{"formula": "CoPd3Ge2Si2", "sg": "P4mm", "case": "on the lattice of PtPd3Ge2Si2", "xc": "GGA-PBEsol", "⟨dNN⟩ [Å]": 2.438, "mean Co-site bond distance (CN = 10) [Å]": 2.661}